{"formula": "InGaZnO4 in a low-density amorphous state at 5.24 g/cm³", "case": "Ga atom (bonded to 4 O at 1.80 to 1.89 Å), no defects, quench #7", "xc": "LAK on r2SCAN geometries", "remark": "such values missed their lab check; a learned potential made the glass", "quadrupole coupling C_Q of ⁷¹Ga [MHz]": 23.7}